{"compound": "CrAsSe", "space_group": "P213", "system": "neutral point defect H_i, 24-atom cell", "method": "TASK", "total magnetic moment per cell [μB]": 23.01, "largest local magnetic moment (spin contribution) [μB]": 3.432}
{"compound": "ordered In0.125Ga0.875Te0.375Se0.625", "space_group": "P3m1", "system": "point defect P_Se (site 3 of 5), 1 in 15", "method": "r2SCAN+D4", "remark": "doubtful", "total magnetic moment per cell [μB]": 0.118, "largest local magnetic moment (spin contribution) [μB]": 0.034}
{"compound": "beta2-Na2UF6", "system": "neutral point defect U_Na, 27-atom cell", "method": "r2SCAN-L", "total magnetic moment per cell [μB]": 11, "largest local magnetic moment (spin contribution) [μB]": 2.706}
{"compound": "KOsOCl4", "system": "Cs substituting for K in a sheet, 1 in 4", "method": "mBEEF", "remark": "doubtful", "total magnetic moment per cell [μB]": 2.667}
{"compound": "BaH2Cu3V2O10", "space_group": "C2/m", "system": "neutral V-on-Cu antisite (2-fold site), 36-atom cell", "method": "r2SCAN+D3(BJ)-ATM", "remark": "not the ground state", "total magnetic moment per cell [μB]": 6}
{"compound": "Tl2PtCl5Br", "space_group": "I4mm", "system": "neutral point defect Vac_Br, 36-atom cell", "method": "GAM", "total magnetic moment per cell [μB]": 0.999, "largest local magnetic moment (spin contribution) [μB]": 0.503}
{"compound": "ordered Ga0.125Al0.875P", "space_group": "P3m1", "system": "neutral point defect Vac_P (site 4 of 8), 64-atom cell", "method": "DFT (PBEsol)", "remark": "doubtful: the moment doesn't fit the electron count, so bands are partly filled on this k-mesh", "total magnetic moment per cell [μB]": 0.556, "largest local magnetic moment (spin contribution) [μB]": 0.045}
{"compound": "BaTl2Cr2O8", "space_group": "R-3m", "system": "neutral O vacancy (2-fold site), 26-atom cell", "method": "MGGAC", "total magnetic moment per cell [μB]": 2.004, "largest local magnetic moment (spin contribution) [μB]": 1.821}